DFT results

Crystal & Symmetry & Theory & Volume-specific absorption cross-section σ_abs/V of a small sphere in H₂O (400–700 nm) [μm²/μm³] & Volume-specific absorption cross-section σ_abs/V of a small sphere in H₂O (700–1350 nm) [μm²/μm³] \\
\hline
SrScGe & P4/nmm & DFT (r2SCAN) & 14 & 3.6 \\
Mg₂Au₃Zn₄ & #12 & DFT (r2SCAN) & 12 & 2.7 \\